{"formula": "monoclinic pentavanadium octasulfide (V5S8)", "sg": "C2/m", "xc": "HSE06", "calculated band gap [eV]": 0.98}
{"formula": "rhombohedral BaPtI6", "sg": "R-3", "case": "without spin polarization", "xc": "r2SCAN", "calculated band gap [eV]": 1.01}
{"formula": "orthorhombic CrMoN2", "sg": "Pmn21", "xc": "HSE06", "calculated band gap [eV]": 0.24}
{"formula": "monoclinic Si2O3S", "sg": "P21", "xc": "HSE06", "calculated band gap [eV]": 6.18}
{"formula": "KSbF6", "sg": "Fm-3m", "xc": "HSE06", "calculated band gap [eV]": 8.01}
{"formula": "rhombohedral Sr9Ni2Pd19", "sg": "R-3m", "xc": "r2SCAN", "calculated band gap [eV]": 0.00}
{"formula": "monoclinic Cu6Sn", "sg": "P21/m", "xc": "r2SCAN", "calculated band gap [eV]": 0.00}
{"formula": "tetragonal InAlSb2", "sg": "P-4m2", "xc": "DD-r2SCANH with spin-orbit coupling", "calculated band gap [eV]": 1.14}
{"formula": "Pb3SnTe4", "sg": "P4/mmm", "xc": "HSE06", "remark": "without spin-orbit coupling", "calculated band gap [eV]": 0.65}
{"formula": "tetragonal Pb2TcO4", "sg": "P42/mbc", "xc": "HSE06", "calculated band gap [eV]": 1.66}
{"formula": "Sr4CoFeN4", "sg": "P21/m", "xc": "r2SCAN", "calculated band gap [eV]": 0.00}
{"formula": "monoclinic Ca3WInAs5", "sg": "Pm", "xc": "r2SCAN", "calculated band gap [eV]": 0.00}
{"formula": "monoclinic CaNiScO4", "sg": "P2/c", "xc": "HSE06", "calculated band gap [eV]": 3.12}
{"formula": "cubic V2SiS4", "sg": "Fd-3m", "xc": "r2SCAN", "calculated band gap [eV]": 0.62}
{"formula": "monoclinic MgMnScO4", "sg": "Cm", "xc": "r2SCAN+U", "calculated band gap [eV]": 0.83}
{"formula": "SrB2O3(OH)2", "sg": "P21", "xc": "HSE06", "calculated band gap [eV]": 7.40}
{"formula": "Bi12NiO20", "sg": "C2", "xc": "r2SCAN+U", "calculated band gap [eV]": 0.19}
{"formula": "tetragonal silicon monoxide (SiO)", "sg": "I4/mcm", "xc": "r2SCAN", "calculated band gap [eV]": 1.37}
{"formula": "trigonal Ca(BrO3)2", "sg": "P-3", "xc": "HSE06", "calculated band gap [eV]": 6.14}
{"formula": "orthorhombic Zn3GaN3", "sg": "Pnma", "xc": "r2SCAN", "calculated band gap [eV]": 0.25}
{"formula": "tetragonal CaLa2Te4", "sg": "I-42d", "xc": "r2SCAN", "calculated band gap [eV]": 1.60}
{"formula": "orthorhombic LiMnP", "sg": "Pnma", "xc": "HSE06", "calculated band gap [eV]": 1.49}
{"formula": "monoclinic PtTiF7", "sg": "C2/c", "xc": "HSE06+D3", "calculated band gap [eV]": 2.73}
{"formula": "monoclinic yttrium thiophosphate (YPS4)", "sg": "P21/c", "xc": "r2SCAN+rVV10", "calculated band gap [eV]": 2.75}
{"formula": "rhombohedral MgGaCl3", "sg": "R-3c", "xc": "HSE06", "calculated band gap [eV]": 4.86}
{"formula": "hexagonal Li5N", "sg": "P6/mmm", "xc": "r2SCAN", "calculated band gap [eV]": 0.00}
{"formula": "Cs9MgI11", "sg": "P63", "xc": "r2SCAN", "calculated band gap [eV]": 2.36}
{"formula": "triclinic molybdenum tetrasulfide (MoS4)", "sg": "P1", "expt.": "MoS4 (amorphous): optical gap = 1.55 eV (film, S/Mo ratio approximately 4, pulsed laser deposited, Tauc plot)", "xc": "r2SCAN+rVV10", "calculated band gap [eV]": 1.64}
{"formula": "orthorhombic Mn4NiSi5", "sg": "P212121", "xc": "r2SCAN", "calculated band gap [eV]": 0.00}
{"formula": "trigonal Mg6Mo2O9", "sg": "P-31m", "xc": "HSE06", "calculated band gap [eV]": 3.64}
{"formula": "orthorhombic bismuth(III) oxide (Bi2O3)", "sg": "Pnma", "case": "without spin polarization", "expt.": "Bi2O3 (phase not stated): band gap = 2.8 eV (n-type electrode)", "xc": "r2SCAN", "calculated band gap [eV]": 3.15}
{"formula": "orthorhombic Hf2GeN4", "sg": "Pnma", "xc": "HSE06", "calculated band gap [eV]": 2.97}